Simulation summary

According to optB88-vdW, Se substituting for Te (Se_Te) (site 2 of 5) in trigonal ordered PtS₀.₇₅Te₁.₂₅ (P3m1, #156) (1/20 substitution) has an average DOS within approximately ±0.4 eV of the Fermi level of 0.358 states/eV per atom.